V6CoNi (Pm-3), uniaxial [001] strain of +1%
functional: PET-OMat-S (machine-learned potential)
strain energy: 1.226 meV atom⁻¹
uniaxial stress (tension positive): 3.122 GPa